crystal & space group & functional & result \\
\hline
Y8PtP3Se4 & R-3m & r2SCAN meta-GGA & ⟨q_Bader⟩(Y) 1.79 e; ⟨q_Bader⟩(Pt) -2.21 e; ⟨q_Bader⟩(P) -2.03 e; ⟨q_Bader⟩(Se) -1.51 e \\
tetragonal PuULi2N4 & I-4m2 & r2SCAN meta-GGA & ⟨q_Bader⟩(Li) 0.88 e; ⟨q_Bader⟩(U) 2.51 e; ⟨q_Bader⟩(Pu) 2.09 e; ⟨q_Bader⟩(N) -1.59 e \\
orthorhombic InLa3S6 & P2_12_12 & r2SCAN meta-GGA & ⟨q_Bader⟩(La) 1.93 e; ⟨q_Bader⟩(In) 1.41 e; ⟨q_Bader⟩(S) -1.20 e \\
monoclinic MnCuBr5 & C2/c & r²SCAN+U+rVV10 & ⟨q_Bader⟩(Cu) 0.80 e; ⟨q_Bader⟩(Mn) 1.42 e; ⟨q_Bader⟩(Br) -0.44 e \\
Pu2C2I & C2/c & r2SCAN meta-GGA & ⟨q_Bader⟩(Pu) 1.52 e; ⟨q_Bader⟩(C) -1.16 e; ⟨q_Bader⟩(I) -0.73 e \\
orthorhombic Ga4IrRh2 & Cmmm & r2SCAN meta-GGA & ⟨q_Bader⟩(Rh) -0.72 e; ⟨q_Bader⟩(Ir) -1.11 e; ⟨q_Bader⟩(Ga) 0.64 e \\
monoclinic Sn2AuAg & P2_1/m & r2SCAN meta-GGA & ⟨q_Bader⟩(Ag) -0.13 e; ⟨q_Bader⟩(Au) -0.83 e; ⟨q_Bader⟩(Sn) 0.48 e \\
tetragonal SnIr4Sc5 & P4/mmm & r2SCAN meta-GGA & ⟨q_Bader⟩(Sc) 1.59 e; ⟨q_Bader⟩(Ir) -1.73 e; ⟨q_Bader⟩(Sn) -1.02 e \\
monoclinic ZnBa2GeO & P2_1/m & r²SCAN+rVV10 & ⟨q_Bader⟩(Ba) 1.33 e; ⟨q_Bader⟩(Zn) 0.17 e; ⟨q_Bader⟩(Ge) -1.43 e; ⟨q_Bader⟩(O) -1.41 e \\
tetragonal AlFe5Ti4 & P4/mmm & r2SCAN meta-GGA & ⟨q_Bader⟩(Ti) 1.30 e; ⟨q_Bader⟩(Fe) -1.38 e; ⟨q_Bader⟩(Al) 1.70 e \\
monoclinic RhMg11La & C2/m & r2SCAN meta-GGA & ⟨q_Bader⟩(La) 1.10 e; ⟨q_Bader⟩(Rh) -6.65 e \\
cubic InNiCoTi & F-43m & r2SCAN meta-GGA & ⟨q_Bader⟩(Ti) 1.35 e; ⟨q_Bader⟩(Co) -0.57 e; ⟨q_Bader⟩(Ni) -0.80 e; ⟨q_Bader⟩(In) 0.02 e \\
trigonal InZn2Au2Ca & P-3m1 & r2SCAN meta-GGA & ⟨q_Bader⟩(Ca) 1.45 e; ⟨q_Bader⟩(Au) -1.15 e; ⟨q_Bader⟩(Zn) 0.18 e; ⟨q_Bader⟩(In) 0.50 e \\
Mg2Nb2MoO8 & C2/c & r²SCAN+U & ⟨q_Bader⟩(Mg) 1.75 e; ⟨q_Bader⟩(Nb) 2.67 e; ⟨q_Bader⟩(Mo) 2.02 e; ⟨q_Bader⟩(O) -1.36 e \\
cubic Dy3Se4 & I-43d & r2SCAN meta-GGA & ⟨q_Bader⟩(Dy) 1.79 e; ⟨q_Bader⟩(Se) -1.34 e \\
tetragonal ZnNi12Sb3 & P4/mmm & r2SCAN meta-GGA & ⟨q_Bader⟩(Ni) -0.11 e; ⟨q_Bader⟩(Zn) 0.31 e; ⟨q_Bader⟩(Sb) 0.34 e \\
trigonal In2Zn2Au4Sc3 & P-3m1 & r2SCAN meta-GGA & ⟨q_Bader⟩(Sc) 1.63 e; ⟨q_Bader⟩(Au) -1.43 e; ⟨q_Bader⟩(Zn) 0.00 e; ⟨q_Bader⟩(In) 0.43 e \\
monoclinic UCsBr5 & C2/c & r²SCAN+U & ⟨q_Bader⟩(Cs) 0.89 e; ⟨q_Bader⟩(U) 2.24 e; ⟨q_Bader⟩(Br) -0.63 e \\
monoclinic MoSr2Na3O6 & C2/m & r²SCAN+U & ⟨q_Bader⟩(Na) 0.87 e; ⟨q_Bader⟩(Sr) 1.55 e; ⟨q_Bader⟩(Mo) 2.58 e; ⟨q_Bader⟩(O) -1.38 e \\
monoclinic NbRb2Se2S & C2/m & r²SCAN+rVV10 & ⟨q_Bader⟩(Rb) 0.82 e; ⟨q_Bader⟩(Nb) 1.59 e; ⟨q_Bader⟩(Se) -1.08 e; ⟨q_Bader⟩(S) -1.07 e \\
orthorhombic ZrSc2P & Cmcm & r2SCAN meta-GGA & ⟨q_Bader⟩(Sc) 1.22 e; ⟨q_Bader⟩(Zr) -0.25 e; ⟨q_Bader⟩(P) -2.20 e \\
monoclinic InAgCu3 & C2/m & r2SCAN meta-GGA & ⟨q_Bader⟩(Cu) -0.09 e; ⟨q_Bader⟩(Ag) -0.05 e; ⟨q_Bader⟩(In) 0.32 e \\
monoclinic Al3Au2Ca & C2/m & r2SCAN meta-GGA & ⟨q_Bader⟩(Ca) 1.44 e; ⟨q_Bader⟩(Au) -2.87 e; ⟨q_Bader⟩(Al) 1.43 e \\
tetragonal In5RhPr & P4/mmm & r2SCAN meta-GGA & ⟨q_Bader⟩(Pr) 1.23 e; ⟨q_Bader⟩(Rh) -0.99 e; ⟨q_Bader⟩(In) -0.05 e \\
monoclinic AcAsO3 & P2_1/m & r2SCAN meta-GGA & ⟨q_Bader⟩(Ac) 2.36 e; ⟨q_Bader⟩(As) 1.68 e; ⟨q_Bader⟩(O) -1.35 e \\
tetragonal ScCaAs & I4/mmm & r2SCAN meta-GGA & ⟨q_Bader⟩(Ca) 1.35 e; ⟨q_Bader⟩(Sc) 0.79 e; ⟨q_Bader⟩(As) -2.15 e \\
tetragonal Al2Hf & I4_1/amd & r2SCAN meta-GGA & ⟨q_Bader⟩(Hf) 0.75 e; ⟨q_Bader⟩(Al) -0.37 e \\
PbFCl-type EuOCl & - & r2SCAN meta-GGA & ⟨q_Bader⟩(Eu) 2.05 e; ⟨q_Bader⟩(O) -1.27 e; ⟨q_Bader⟩(Cl) -0.78 e \\
tetragonal Cu3NiHf2 & P4mm & r2SCAN meta-GGA & ⟨q_Bader⟩(Hf) 1.49 e; ⟨q_Bader⟩(Ni) -0.88 e; ⟨q_Bader⟩(Cu) -0.70 e \\
Y2Cu2GeSi & P-6m2 & r2SCAN meta-GGA & ⟨q_Bader⟩(Y) 1.74 e; ⟨q_Bader⟩(Cu) -0.56 e; ⟨q_Bader⟩(Ge) -1.21 e; ⟨q_Bader⟩(Si) -1.15 e \\
triclinic C32H28CuN4O8 & P-1 & r²SCAN+rVV10 & ⟨q_Bader⟩(N) -1.25 e; ⟨q_Bader⟩(H) 0.06 e; ⟨q_Bader⟩(Cu) 1.18 e; ⟨q_Bader⟩(C) 0.37 e; ⟨q_Bader⟩(O) -1.19 e \\
hexagonal Ti4ZnN3 & P6_3/mmc & r2SCAN meta-GGA & ⟨q_Bader⟩(Zn) -0.93 e; ⟨q_Bader⟩(Ti) 1.63 e; ⟨q_Bader⟩(N) -1.86 e \\